Formula, Space group, Method, Result
GaNaK₂Br₄, "P2/m, No. 10", r2SCAN+rVV10, nearest-neighbour Na–Br distance 3.03 Å; nearest-neighbour Ga–Br distance 3.12 Å; nearest-neighbour K–Br distance 3.20 Å
Zn₁₁Nd, "I4₁/amd, No. 141", r2SCAN, Zn–Zn nearest-neighbor distance 2.56 Å; nearest-neighbour Nd–Zn distance 3.24 Å
Ni₂Ac₂I, "P6̄m2, No. 187", r2SCAN+rVV10, Ni–Ni nearest-neighbor distance 2.41 Å; nearest-neighbour Ac–Ni distance 3.08 Å; nearest-neighbour Ac–I distance 3.63 Å
InNaF₄, "P3₁, No. 144", r2SCAN, nearest-neighbour In–F distance 2.07 Å; nearest-neighbour Na–F distance 2.31 Å
NH₈LiP₂O₈, "P2₁/c, No. 14", r2SCAN+rVV10, nearest-neighbour O–H distance 0.99 Å; nearest-neighbour N–H distance 1.02 Å; nearest-neighbour P–O distance 1.51 Å; nearest-neighbour Li–O distance 1.91 Å
MgBiBaF₇, "P2₁/c, No. 14", r2SCAN, nearest-neighbour Mg–F distance 1.91 Å; nearest-neighbour Bi–F distance 2.21 Å; nearest-neighbour Ba–F distance 2.65 Å
Ca2Ga2Se2S3, P-3m1, r2SCAN+rVV10, nearest-neighbour Ga–S distance 2.18 Å; nearest-neighbour Ga–Se distance 2.50 Å; nearest-neighbour Ca–S distance 2.74 Å
HfCo4Al8, I4/mmm, r2SCAN, nearest-neighbour Co–Al distance 2.45 Å; nearest-neighbour Hf–Al distance 2.81 Å